Simulation summary

[hybrid DFT (HSE06)] interface-adjacent O vacancy for o-HfO2(100) on a-SiO2, 4.5 Å into the orthorhombic HfO2 from interface 1, at a site bonded to 3 Hf (remark: one site in one model; a nearby site is lower; a lower state of another sort isn't counted; this method missed its lab check; includes rebonding): vertical charge transition level (+2 → +1, at the charge-+2 geometry) above the valence band edge of orthorhombic HfO2 = 5.43 eV, E_rel (q: +2 → +1, after the vertical transition) = 1.49 eV, vertical charge transition level (+1 → +2, at the charge-+1 geometry) above the valence band edge of orthorhombic HfO2 = 2.52 eV, E_rel (q: +1 → +2, after the vertical transition) = 1.42 eV, ΔQ (+2/+1) = 11.3 amu^½ Å